CoNi2PtSi4 (space group Pm), (001) biaxial strain, ε = +1%
functional: r2SCAN meta-GGA
density of states within about 0.2 eV of the Fermi level: 0.277 states/eV per atom
energy relative to the unstrained cell: 2.619 meV/atom
mean in-plane stress, positive in tension: 3.287 GPa